r²SCAN gives an O atom (bonded to 1 In, 1 Ga and 1 Zn; to 1 In, 1 Ga and 2 Zn without the defect; 2.25 Å from the defect) at an O vacancy (charge +2; the missing O was bonded to 1 In, 1 Ga and 2 Zn; nearest metals Zn at 2.2 Å, In at 2.5 Å, Ga at 2.7 Å, Zn at 3.0 Å and In at 3.5 Å) in amorphous InGaZnO₄ quenched at 3 K/ps (remark: such values missed their lab check; a learned potential made the glass; includes a lasting rearrangement of the glass) a C_Q(¹⁷O) of -1.99 MHz and a quadrupolar asymmetry of 0.86.